Calculated properties

* melt-quenched amorphous InGaZnO4 (quench rate 270 K/ps), In atom (bonded to 6 O; 3.80 Å from the defect) at an O vacancy (charge +2; the missing O was bonded to 1 In, 2 Ga and 1 Zn; nearest metals Ga at 2.1 Å, In at 2.2 Å, Ga at 2.3 Å, Zn at 2.4 Å and Ga at 3.6 Å): r²SCAN (remark: such values missed their lab check, which had only other elements; a learned potential made the glass) quadrupole coupling constant C_Q of ¹¹⁵In -258 MHz, quadrupole asymmetry parameter η 0.32